At the r2SCAN level, SrMg2Zn3 in Cmcm, orthorhombic shows an ω_p of 4.07 eV, a square root of the mean-square Fermi velocity of 5.99 ×10⁵ m/s, an interconnect figure of merit ρλ of 19.2 ×10⁻¹⁶ Ω m², a lowest free-carrier plasma energy of 3.76 eV, a maximum Drude plasma frequency of 4.31 eV and a resistivity–mean free path product along the best axis of 16.9 ×10⁻¹⁶ Ω m².